First-principles data

- a-WO3 surface (4.1 OH nm⁻²) representing the native oxide of tungsten, reaction C6H11* + H2 → C6H12 + H* at a full inhibitor layer of 3-hexyne (bound by hexyne + H* → C6H11*; 2.7 per nm²), cell footprint 1.46 nm²: optB88-vdW//r²SCAN+rVV10 (remark: r2SCAN+rVV10 missed its lab check on layers' densities and losses; an approximate top, which may be no true saddle; one patch of a glass that a learned potential made) activation barrier relative to the adsorbed state 2.66 eV, TS energy relative to separated reactants 2.58 eV
- hydroxylated monoclinic ZrO2(-111), with 4.5 bridging OH per nm², carrying the product of Ru(chd)(CO)3 → Ru(chd)(CO)2* + CO, reaction Ru(chd)(CO)2* + H2 → Ru(chd)(CO)(H2)* + CO, cell footprint 1.33 nm²: optB88-vdW//r²SCAN+rVV10 (remark: not checked against measurements) activation barrier relative to the adsorbed state 1.37 eV, TS energy relative to separated reactants 1.24 eV, reaction energy with the products still adsorbed, referenced to the separated reactants 1.06 eV, overall reaction energy, separated reactants to separated products 1.42 eV, byproduct desorption energy, E_des 0.36 eV
- methylated amorphous SiO2 (a model of SiOCH), with 2.8 Si-CH3 and 1.4 OH per nm², reaction O-H* + Si(NCO)4 → O-Si(NCO)3* + HNCO, 1.45 nm² cell: r²SCAN+rVV10 (remark: this method missed its lab check on barriers; one patch of a glass that a learned potential made; the slab may have a lower form) activation barrier relative to the adsorbed state 1.47 eV, TS energy relative to separated reactants 0.54 eV
- bare TiN(100), reaction Ru(EtCp)2 → C14H17Ru* + H* (by C-H scission, on the surface's metal atoms; Ru(EtCp)2 = bis(ethylcyclopentadienyl)ruthenium) at a full inhibitor layer of octylphosphonic acid (bound by OctPO3H2 → PC8H18O3* + ½ H2; 5.0 per nm²), less one molecule per cell,, 1.78 nm² cell: r²SCAN+rVV10 (remark: not checked against measurements; a lower path may exist; from a constrained structure, not a true saddle; its electronic state is in doubt) activation barrier relative to the adsorbed state 3.68 eV
- bare a-HfO2, reaction Mo(PhEt)2 → Mo(PhEt)* + PhEt (Mo(PhEt)2 = bis(ethylbenzene)molybdenum), cell footprint 1.19 nm²: rev-vdW-DF2//r²SCAN+rVV10 (remark: r2SCAN+rVV10 missed its lab check on barriers; a higher saddle may lie on the way; a lower path may exist; an unconfirmed saddle; crowded by its periodic images; one patch of a glass that a learned potential made) activation barrier relative to the adsorbed state 1.67 eV
- clean (111) surface of copper, reaction Mo(PhEt)2 → C16H19Mo* + H* (by C-H scission; Mo(PhEt)2 = bis(ethylbenzene)molybdenum), cell footprint 1.48 nm²: RPBE//r²SCAN+rVV10 (remark: r2SCAN+rVV10 missed its lab check on barriers; crowded by its periodic images; the adsorbed molecule is an ion; the path was followed in a higher electronic state; the saddle may be that of another motion) activation barrier relative to the adsorbed state 2.18 eV
- clean (110) surface of tungsten, reaction C5H14NSi* + H2 → SiMe3(NMe2) + H* at a full inhibitor layer of (dimethylamino)trimethylsilane (bound by SiMe3(NMe2) → SiC5H14N* + ½ H2; 2.0 per nm²), cell footprint 1.48 nm²: rev-vdW-DF2//r²SCAN+rVV10 (remark: r2SCAN+rVV10 missed its lab check on layers' densities and losses; the saddle may be that of another motion) activation barrier relative to the adsorbed state 0.30 eV, TS energy relative to separated reactants 0.26 eV, max ΔE‡ from a minimum on the path 1.41 eV
- Si0.5Ge0.5(100), with OH on each dimer's Si and H on its Ge, on alternate sides of the row, reaction MoO2Cl2 → MoOCl2(H)* + O* (in which the surface's Si-Ge bond parts, with what it took from the surface in brackets, with further changes of bonds), 1.22 nm² cell: optB88-vdW//r²SCAN+rVV10 (remark: r2SCAN+rVV10 missed its lab check on barriers; a lower, reacted state exists; one random arrangement of the alloy) activation barrier relative to the adsorbed state 0.81 eV
- amorphous Al2O3 with 7.2 OH/nm², reaction Ru(acac)2(CO)2 → Ru(acac)2(CO)* + CO (Ru(acac)2(CO)2 = bis(acetylacetonato)dicarbonylruthenium), cell footprint 2.22 nm²: optB88-vdW//r²SCAN+rVV10 (remark: r2SCAN+rVV10 missed its lab check on barriers; a higher saddle may lie on the way; an unconfirmed saddle; one patch of a glass that a learned potential made; the slab has a lower form) activation barrier relative to the adsorbed state 2.04 eV, TS energy relative to separated reactants 0.38 eV
- disordered RuO2 layer on Ru(0001), with 3.8 OH per nm² (a model of ruthenium's native oxide), reaction Ru(chd)(CO)3 → RuC9H8O3* (in which its C bonds to the surface's O; Ru(chd)(CO)3 = tricarbonyl(1,3-cyclohexadiene)ruthenium), 1.57 nm² cell: optB88-vdW//r²SCAN+rVV10 (remark: r2SCAN+rVV10 missed its lab check on barriers; a lower, reacted state exists; its electronic state is in doubt; one patch of a glass that a learned potential made) activation barrier relative to the adsorbed state 0.27 eV
- native cobalt oxide, modelled as wurtzite CoO(0001) with 5.7 bridging OH/nm², reaction Ru(cymene)(chd) → C16H21Ru* + H* (by C-H scission, and then H2O leaves to the gas, taking the surface's OH with it; Ru(cymene)(chd) = (1,3-cyclohexadiene)(p-cymene)ruthenium), cell footprint 1.40 nm²: rev-vdW-DF2//r²SCAN+rVV10 (remark: r2SCAN+rVV10 missed its lab check on barriers; a lower path may exist; this method nearly closes the oxide's gap) activation barrier relative to the adsorbed state 1.23 eV, TS energy relative to separated reactants 0.27 eV
- amorphous Si3N4 with surface densities of 4.3 NH2 and 4.3 NH per nm², reaction N-H* + Rh(acac)3 → N-Rh(acac)2* + Hacac (Rh(acac)3 = tris(acetylacetonato)rhodium), cell footprint 2.33 nm²: rev-vdW-DF2//r²SCAN+rVV10 (remark: r2SCAN+rVV10 missed its lab check on barriers; a lower path may exist; its edge-sharing tetrahedra may be unusually reactive; one patch of a glass that a learned potential made; the slab has a lower form) activation barrier relative to the adsorbed state 1.58 eV, TS energy relative to separated reactants 0.65 eV
- uncovered cubic TaN(100) in a distorted form, reaction Hf(OiPr)4 → C12H27HfO4* + H* (by C-H scission, with the H going to the surface's N; Hf(OiPr)4 = tetraisopropoxohafnium), cell footprint 1.54 nm²: r²SCAN+rVV10 (remark: this method missed its lab check on barriers; a structure isn't fully relaxed; the ideal slab's distortion is peculiar to this cell) activation barrier relative to the adsorbed state 1.38 eV, TS energy relative to separated reactants -3.53 eV
- Si(110) slab with one H adsorbed on each Si atom of the top layer, reaction RuCp2 → Ru(C5H5)* + C5H5* (opening one of the surface's Si-Si bonds; RuCp2 = bis(cyclopentadienyl)ruthenium), cell footprint 1.25 nm²: rev-vdW-DF2//r²SCAN+rVV10 (remark: r2SCAN+rVV10 missed its lab check on barriers; from a constrained structure, not a true saddle) activation barrier relative to the adsorbed state 3.22 eV, TS energy relative to separated reactants 2.82 eV
- clean (110) surface of NiAl, reaction Hf(NEtMe)4 → Hf(NEtMe)3* + NEtMe* (Hf(NEtMe)4 = tetrakis(ethylmethylamido)hafnium), cell footprint 0.92 nm²: RPBE//r²SCAN+rVV10 (remark: r2SCAN+rVV10 missed its lab check on barriers; crowded by its periodic images) activation barrier relative to the adsorbed state 0.73 eV, TS energy relative to separated reactants 1.82 eV
- La2O3(0001) (hexagonal, hydroxylated, 10.0 OH/nm²), reaction Ru(dmbd)(CO)3 → RuC9H10O3* (in which the surface's O-H bond parts; Ru(dmbd)(CO)3 = tricarbonyl(2,3-dimethylbutadiene)ruthenium), cell footprint 1.20 nm²: HSE06-D3(BJ)//r²SCAN+rVV10 (remark: r2SCAN+rVV10 missed its lab check on barriers; the slab has a lower form; the surface has many forms, and lower ones may exist) activation barrier relative to the adsorbed state 0.70 eV, TS energy relative to separated reactants -0.33 eV
- Cu2O(100) with 5.6 bridging OH per nm² (a model of copper's native oxide), carrying the product of O-H* + MoO2(acac)2 → O-MoO2(acac)* + Hacac, reaction MoO2(acac)* + H2 → MoHO(OH)(acac)*, 1.43 nm² cell: HSE06-D3(BJ)//r²SCAN+rVV10 (remark: not checked against measurements; the precursor's own reaction is doubtful) activation barrier relative to the adsorbed state 1.46 eV, TS energy relative to separated reactants 1.33 eV, reaction energy with the products still adsorbed, referenced to the separated reactants 0.25 eV
- clean (0001) surface of ruthenium, reaction C2F3O2* + H2O → CF3COOH + OH* at a full inhibitor layer of CF3COOH (bound by CF3COOH → C2O2F3* + ½ H2; 6.3 per nm²), cell footprint 1.57 nm²: optB88-vdW//r²SCAN+rVV10 (remark: r2SCAN+rVV10 missed its lab check on layers' densities and losses) activation barrier relative to the adsorbed state 1.16 eV, TS energy relative to separated reactants 0.07 eV, reaction energy with the products still adsorbed, referenced to the separated reactants -0.09 eV, overall reaction energy, separated reactants to separated products -0.33 eV, byproduct desorption energy, E_des -0.24 eV
- Ge(100)-p(2×2) (bare surface, buckled dimers), reaction Si2H6 → SiH2(SiH3)* + H*, cell footprint 1.28 nm²: rev-vdW-DF2//r²SCAN+rVV10 (remark: r2SCAN+rVV10 missed its lab check on barriers; a lower path may exist) activation barrier relative to the adsorbed state 0.55 eV, TS energy relative to separated reactants 0.09 eV